Computed values

LaPd2Al2 (P4/nmm), +1.5% biaxial strain in the (001) plane by DFT-PBEsol => theoretical bandgap 0.0 eV
MgTiHgGa (Pmmm) by PBEsol+DMFT => theoretical bandgap 0.0 eV
Yb₂O₂S (P3̄m1) by DD-PBE0 (remark: 4f levels left out) => theoretical bandgap 4.4 eV
Ca₂RuO₄ (Cmce) by hybrid DFT (HSE06) => theoretical bandgap 0.0 eV
RbIn₂TlSe₄ (P6̄m2) by DFT (r2SCAN) => theoretical bandgap 1.1 eV
WHf2O6 (C2) by MN15-L => theoretical bandgap 1.1 eV
PbNb₂O₆ (Pmma) by DFT-PBEsol => theoretical bandgap 1.7 eV
TaNb₂SiC₄ (P3m1), P3m1 atomic arrangement with 10% mixed pairs by DFT-PBEsol => theoretical bandgap 0.0 eV
C₁₆H₁₀ZnN₄O₂ (P1̄) by PBE0 => theoretical bandgap 4.2 eV
Na₂TiF₆ (P3̄1m) by DD-PBE0 => theoretical bandgap 10.4 eV
Tl2Te (P-3m1) by hybrid DFT (HSE06) => theoretical bandgap 0.4 eV
C₄H₁₂Br₄FeAs (F4̄3m) by HSEsol => theoretical bandgap 3.2 eV
YScZn₆ (P4/mmm) by hybrid DFT (HSE06) => theoretical bandgap 0.0 eV
Cu₂HPS₄ (P1) by DFT (LDA) => theoretical bandgap 1.4 eV
Na₂SrSnSe₄ (I4̄2m) by hybrid DFT (HSE06) => theoretical bandgap 2.7 eV
CaZnGe₂O₆ (R3̄) by hybrid DFT (HSE06) => theoretical bandgap 5.0 eV